Simulation summary

At the phonons at Γ and the response to a field (r²SCAN+rVV10) level, Sn3SeS2 [Pnma] (temperature: 900, bands: hse06, carriers: electrons, doping: 19) shows a static permittivity, as AMSET was given it of 28.9 and a polar phonon's effective energy of 27 meV. At the hybrid DFT (HSE06) level, ZnInAlO4 [Cmcm] shows an energy of formation of -2.1 eV/atom. At the DFT (r2SCAN) level, the (001) surface of Zn11Pb [I41/amd] shows a surface energy of 0.8 J/m2. According to DFT (r2SCAN), PbPdO2 (lead palladium oxide) [Imma] has a calculated band gap of 0.0 eV. At the DFT (r2SCAN) level, Na2O [Fm-3m] shows a density of 2.48 g/cm³, an energy above competing phases of -383 meV/atom and a cohesive energy of 3.02 eV/atom. In the lab, it shows a density of 2.395 g/cm³ and a cohesive energy of 3.03 eV per atom (heats of formation). According to DFT (r2SCAN), ScMg2AgS4 [P2/m] has a bulk modulus of 82 GPa. According to r²SCAN+U, MoTaO4 [I41md] has a net moment of 0.0 μB/atom. At the a model fitted to full electron-phonon transport (PBEsol, on bands fitted to HSE06's) level, CuAu-ordered copper aluminum sulfide (carriers: electrons) shows a best power factor with electrons, as a mean over directions, by a model fitted to full matrix elements of 8.6 μW/(cm K²). At the Boltzmann equation in PET-MAD, on a structure that the potential relaxed and DFT didn't level, Pb3Ge10Te10S3 [R3] (temperature: 300) shows a share of the lattice thermal conductivity that is tunnelling between modes at 300 K by the Boltzmann equation in a learned potential of 21.25 %, a share of the heat-carrying phonons' scattering that is by four-phonon collisions at 300 K by the Boltzmann equation in a learned potential of 7.5 %, a free path beyond which half of the heat is carried at 300 K by the Boltzmann equation in a learned potential of 29.0 nm, a lattice thermal conductivity along a at 300 K by the Boltzmann equation in a learned potential of 1.00 W/(m K), a lattice thermal conductivity along b at 300 K by the Boltzmann equation in a learned potential of 1.00 W/(m K) and a lattice thermal conductivity along c at 300 K by the Boltzmann equation in a learned potential of 0.49 W/(m K). At the r²SCAN+rVV10, without spin-orbit coupling, over all directions level, YTlTe4 [P4/nbm] shows a mean electron mass of 0.34 m_e. According to DFT (r2SCAN), Ag2ZnSiTe4 [I-42m] (temperature: 300) has a lattice thermal conductivity in its best direction at 300 K by the Boltzmann equation in r2SCAN of 1.57 W/(m K), a mean lattice thermal conductivity with one isotope of each element at 300 K by the Boltzmann equation in r2SCAN of 1.43 W/(m K), a share of the heat-carrying phonons' scattering that is by four-phonon collisions at 300 K by the Boltzmann equation in r2SCAN of 21.3 %, a free path beyond which half of the heat is carried at 300 K by the Boltzmann equation in r2SCAN of 29.4 nm, a lattice thermal conductivity along a at 300 K by the Boltzmann equation in r2SCAN of 1.57 W/(m K) and a lattice thermal conductivity along b at 300 K by the Boltzmann equation in r2SCAN of 1.57 W/(m K). According to DFT (r2SCAN), the (10-4) surface of Li11Nb12O36 [P1] has a surface energy of 0.8 J/m2.